First-principles data

Formula & Symmetry & Method & Result \\
\hline
BaSrHf2Pd4Bi4 & R3m, no. 160 & PBEsol & density 9.921 g/cm³; mean distance to the nearest neighbour 2.766 Å; lattice constant a 4.628 Å; lattice constant c 49.92 Å; mean distance from the Pd site to its first shell of neighbours 2.820 Å \\
ordered W$_{0.25}$Mo$_{0.75}$Se$_{3}$ & Pm & rVV10 & density 5.293 g/cm³; mean distance to the nearest neighbour 2.369 Å; lattice constant a 6.687 Å; lattice constant b 4.759 Å; lattice constant c 13.99 Å; β of the conventional cell 90.14 ° \\